DFT results

Within VASP (tuned hybrid, single points), a positive charge carrier (hole) in MgO subjected to +1.3% and 0% strains is found to have an activation energy for hopping of 0.183 eV.